{"formula": "amorphous Ta2O5–SiO2–Al2O3 (56.1 mol% Ta2O5, 37.4 mol% SiO2, 6.5 mol% Al2O3)", "xc": "r²SCAN+rVV10", "remark": "a learned potential made the glass", "harmonic heat capacity (100 K) [J/(g K)]": 0.142, "harmonic heat capacity (150 K) [J/(g K)]": 0.210, "harmonic heat capacity (200 K) [J/(g K)]": 0.263, "harmonic heat capacity (250 K) [J/(g K)]": 0.305, "harmonic heat capacity (300 K) [J/(g K)]": 0.338, "harmonic heat capacity (400 K) [J/(g K)]": 0.384}
{"formula": "amorphous B37Si37Al26 oxide", "xc": "r²SCAN+rVV10", "remark": "a learned potential made the glass", "harmonic heat capacity (100 K) [J/(g K)]": 0.291, "harmonic heat capacity (150 K) [J/(g K)]": 0.447, "harmonic heat capacity (200 K) [J/(g K)]": 0.582, "harmonic heat capacity (250 K) [J/(g K)]": 0.698, "harmonic heat capacity (300 K) [J/(g K)]": 0.796, "harmonic heat capacity (400 K) [J/(g K)]": 0.949}
{"formula": "Ge0.46Te0.05Se0.49 glass", "xc": "r²SCAN+rVV10", "remark": "a learned potential made the glass", "harmonic heat capacity (500 K) [J/(g K)]": 0.312, "harmonic heat capacity (600 K) [J/(g K)]": 0.314}
{"formula": "Si0.33Te0.49Se0.18 glass", "xc": "r²SCAN+rVV10", "remark": "a learned potential made the glass", "harmonic heat capacity (100 K) [J/(g K)]": 0.183, "harmonic heat capacity (150 K) [J/(g K)]": 0.219, "harmonic heat capacity (200 K) [J/(g K)]": 0.242, "harmonic heat capacity (250 K) [J/(g K)]": 0.256, "harmonic heat capacity (300 K) [J/(g K)]": 0.265, "harmonic heat capacity (400 K) [J/(g K)]": 0.275}
{"formula": "Sb0.26Se0.52S0.22 glass", "xc": "r²SCAN+rVV10", "remark": "a learned potential made the glass", "harmonic heat capacity (500 K) [J/(g K)]": 0.306, "harmonic heat capacity (600 K) [J/(g K)]": 0.308}
{"formula": "Ti–Zr glass (50 at.% Ti and 50 at.% Zr)", "xc": "DFT-r2SCAN", "remark": "a learned potential made the glass", "harmonic heat capacity (500 K) [J/(g K)]": 0.352, "harmonic heat capacity (600 K) [J/(g K)]": 0.354}
{"formula": "Al0.79Nb0.21O1.71 glass", "xc": "r²SCAN+rVV10", "remark": "a learned potential made the glass", "harmonic heat capacity (100 K) [J/(g K)]": 0.202, "harmonic heat capacity (150 K) [J/(g K)]": 0.349, "harmonic heat capacity (200 K) [J/(g K)]": 0.476, "harmonic heat capacity (250 K) [J/(g K)]": 0.579, "harmonic heat capacity (300 K) [J/(g K)]": 0.660, "harmonic heat capacity (400 K) [J/(g K)]": 0.770}
{"formula": "Ge0.19Si0.11As0.29Se0.41 glass", "xc": "r²SCAN+rVV10", "remark": "a learned potential made the glass", "harmonic heat capacity (100 K) [J/(g K)]": 0.221, "harmonic heat capacity (150 K) [J/(g K)]": 0.272, "harmonic heat capacity (200 K) [J/(g K)]": 0.300, "harmonic heat capacity (250 K) [J/(g K)]": 0.316, "harmonic heat capacity (300 K) [J/(g K)]": 0.326, "harmonic heat capacity (400 K) [J/(g K)]": 0.336}
{"formula": "Fe0.6Ni0.15P0.25 glass", "xc": "DFT-r2SCAN", "remark": "a learned potential made the glass", "harmonic heat capacity (100 K) [J/(g K)]": 0.254, "harmonic heat capacity (150 K) [J/(g K)]": 0.349, "harmonic heat capacity (200 K) [J/(g K)]": 0.401, "harmonic heat capacity (250 K) [J/(g K)]": 0.431, "harmonic heat capacity (300 K) [J/(g K)]": 0.449, "harmonic heat capacity (400 K) [J/(g K)]": 0.469}
{"formula": "amorphous C44Si36H20 at 2.317 g/cm³", "xc": "r²SCAN+rVV10", "remark": "a learned potential made the glass", "harmonic heat capacity (500 K) [J/(g K)]": 1.15, "harmonic heat capacity (600 K) [J/(g K)]": 1.24}
{"formula": "Ga0.14Ge0.18Se0.68 glass", "xc": "r²SCAN+rVV10", "remark": "a learned potential made the glass", "harmonic heat capacity (500 K) [J/(g K)]": 0.319, "harmonic heat capacity (600 K) [J/(g K)]": 0.321}
{"formula": "Ge0.42Se0.3S0.28 glass", "xc": "r²SCAN+rVV10", "remark": "a learned potential made the glass", "harmonic heat capacity (100 K) [J/(g K)]": 0.243, "harmonic heat capacity (150 K) [J/(g K)]": 0.303, "harmonic heat capacity (200 K) [J/(g K)]": 0.336, "harmonic heat capacity (250 K) [J/(g K)]": 0.354, "harmonic heat capacity (300 K) [J/(g K)]": 0.365, "harmonic heat capacity (400 K) [J/(g K)]": 0.377}
{"formula": "amorphous Ta33Nb30Ti25Ga12 oxide", "xc": "r²SCAN+rVV10", "remark": "a learned potential made the glass", "harmonic heat capacity (100 K) [J/(g K)]": 0.170, "harmonic heat capacity (150 K) [J/(g K)]": 0.256, "harmonic heat capacity (200 K) [J/(g K)]": 0.324, "harmonic heat capacity (250 K) [J/(g K)]": 0.375, "harmonic heat capacity (300 K) [J/(g K)]": 0.413, "harmonic heat capacity (400 K) [J/(g K)]": 0.464}
{"formula": "In0.46Al0.35Sn0.11Zn0.08O1.515 glass", "xc": "r²SCAN+rVV10", "remark": "a learned potential made the glass", "harmonic heat capacity (100 K) [J/(g K)]": 0.180, "harmonic heat capacity (150 K) [J/(g K)]": 0.270, "harmonic heat capacity (200 K) [J/(g K)]": 0.344, "harmonic heat capacity (250 K) [J/(g K)]": 0.400, "harmonic heat capacity (300 K) [J/(g K)]": 0.442, "harmonic heat capacity (400 K) [J/(g K)]": 0.496}
{"formula": "Ge0.2Te0.58Se0.22 glass", "xc": "r²SCAN+rVV10", "remark": "a learned potential made the glass", "harmonic heat capacity (500 K) [J/(g K)]": 0.232, "harmonic heat capacity (600 K) [J/(g K)]": 0.233}
{"formula": "Ti0.51Te0.49O2 glass", "xc": "r²SCAN+rVV10", "remark": "a learned potential made the glass", "harmonic heat capacity (500 K) [J/(g K)]": 0.560, "harmonic heat capacity (600 K) [J/(g K)]": 0.579}